Compound  System  Method  Peak restoring force on Ti [eV/Å]  Outward normal displacement of Ti at peak force [Å]  Angle between the flight direction and the surface normal as the Ti comes clear [deg]  Kinetic energy of the outgoing titanium atom transverse to the surface normal as it comes free [eV]  Instantaneous kinetic energy of the substrate atoms as the Ti breaks clear [eV]  Maximum slab-atom displacement d_max as the Ti clears the surface [Å]
initially bare TiN(100) slab with O in place of N at 5.6 per nm²  recoil ejection of Ti from the surface, kick along the outward normal to the Ti atom, which has 3 Ti-N and 2 Ti-O bonds to the surface and lies 0.27 Å below the highest atom, 0.71 nm² cell at 0 K, one trajectory after a recoil of 7.839 eV  r²SCAN molecular dynamics  3.39  1.41  30  0.16  0.59  0.21